DFT results

Q: What does r2SCAN on r2SCAN+rVV10 geometries give for an O atom (in OH; bonded to H, and to Ti of the surface; donating an H bond to O; one of 2 alike) of reacted H2O2 (split into 2 × OH (on Ti)) on bare TiN(100) (coverage 0.86 per nm²) (remark: other products may be lower)?
A: The ground-state partial charge on O from Bader analysis is -1.25 e, the Bader charge of O with the core hole (hole charge included) is -0.82 e, the Bader electrons gained by the adsorbate upon core-hole creation (overestimates the charge transfer) is 0.48 and the spread of the O 1s initial-state shifts across like atoms (highest minus lowest) is 0.27 eV.

Task: estimate the r2SCAN result for a lead substitutional on aluminum in alpha-aluminum oxide (charge -1, atom: O with 3 Al at 1.78 to 1.89 Å, 1 Pb at 2.19 Å and 1 O at 2.28 Å, 2.2 Å from the defect).
Answer: ground-state q_Bader(O) -1.60 e and shift in the QTAIM atomic charge of O from its value in the defect-free crystal 0.07 e